Computed values

| Crystal | Case | Method | Remark | Result |
|---|---|---|---|---|
| ML MoSe2 atop polar ML CuBiP2Se6 | 1×1 polar layer strained to the 2×2 MoSe2 lattice, with its polarization and copper side toward the overlayer | optB86b-vdW | not checked against measurements; sensitive to the choice of valence shells | interlayer binding energy 21.18 meV/Å²; interlayer spacing d (between the facing atomic planes) 3.300 angstrom |
| 4H-SiC | point defect Mo_i, 4H polytype, charge +3, spin 3/2, about C3v symmetry, nucleus: Si with 4 C at 1.76 to 2.06 Å and 1 Mo at 2.27 Å, 2.27 Å from the atom with the most spin, mean of 3 alike | PBEsol on HSE06 geometries | the ground state is unsure; the isotropic part lacks core polarization | ²⁹Si Fermi contact term 4.90 MHz; axial component b of the ²⁹Si hyperfine tensor (A∥ = a + 2b) 0.80 MHz |